DFT results

| compound | space group | system | method | remark | formation energy E<sub>f</sub> [eV] |
|---|---|---|---|---|---|
| Hg3Se2Te | Pmm2 | neutral Se vacancy (site 1 of 3), 24-atom cell, from the pure elements | SCAN+rVV10 | doubtful: it includes the strain energy of another functional's geometry | 1.75 |
| CuPtPS<sub>2</sub> | Cmc2<sub>1</sub> | neutral phosphorus on the sulfur site (next to 2 Cu and 2 Pt), 30-atom cell, from the pure elements | PET-MAD-S 1.6 (machine-learned potential) | - | 0.77 |
| Al<sub>4</sub>CN<sub>2</sub>O | I-42m | neutral carbon on the nitrogen site, 40-atom cell, from the pure elements | MACE-MPA-0 (machine-learned potential) | - | 3.07 |
| Ga<sub>2</sub>In<sub>3</sub>P<sub>4</sub>Sb | P1 | neutral gallium on the antimony site, 40-atom cell, from the pure elements | mBEEF | doubtful: it includes the strain energy of another functional's geometry | 1.69 |
| AuSb | Fm-3m | neutral argon interstitial, 32-atom cell, Sb-rich | DFT-HSE06 | doubtful: it includes the strain energy of another functional's geometry | 2.79 |
| MoW<sub>2</sub>TaSe<sub>8</sub> | P-6m2 | neutral tungsten-site vacancy, 36-atom cell, from the pure elements | r2SCAN+rVV10 | - | 5.13 |
| VTa2NbC4 | I-4m2 | neutral Nb vacancy, 32-atom cell, from the pure elements | DFT-PBEsol | - | 4.98 |
| Ti2NbRuAl4 | Pmmm | neutral H interstitial, 32-atom cell, from the pure elements | r2SCAN-L | doubtful: it includes the strain energy of another functional's geometry | 0.17 |
| YbCd2 | P63/mmc | neutral Yb-on-Cd antisite (6-fold site), 36-atom cell, Yb-rich | SevenNet-0 (machine-learned potential) | - | -0.02 |
| TlRuTeO<sub>6</sub> | P312 | neutral ruthenium self-interstitial, 27-atom cell, from the pure elements | DFT-r2SCAN | doubtful: it includes the strain energy of another functional's geometry | 1.53 |
| Sc<sub>4</sub>Y<sub>3</sub>N<sub>7</sub> | R-3m | neutral yttrium on the scandium site (site 1 of 2), 42-atom cell, from the pure elements | DFT-PBEsol | doubtful: it relaxed to a cell whose proportions differ from the given one's by over 8% | 0.57 |
| Zn<sub>3</sub>Ca<sub>2</sub>Sr<sub>2</sub> | R-3m | neutral calcium self-interstitial, 28-atom cell, from the pure elements | DFT-PBEsol | - | 0.51 |
| La2Ir4ZnGe3 | P-4m2 | neutral Ir vacancy (site 1 of 3), 30-atom cell, from the pure elements | DFT-r2SCAN | - | 1.59 |
| GaZn<sub>2</sub>Y<sub>3</sub> | P-3m1 | neutral gallium-site vacancy, 36-atom cell, from the pure elements | PET-MAD-S 1.6 (machine-learned potential) | - | 2.09 |
| Sc2In3Ga3N8 | Cm | neutral Ga vacancy (site 3 of 3), 32-atom cell, from the pure elements | SevenNet-0 (machine-learned potential) | doubtful: the cell, or its vacuum, may be too small for this result | 5.21 |
| InY<sub>3</sub>O | P6<sub>3</sub>/mmc | neutral indium-site vacancy, 30-atom cell, from the pure elements | DFT-HSE06 | doubtful: it includes the strain energy of another functional's geometry | 4.39 |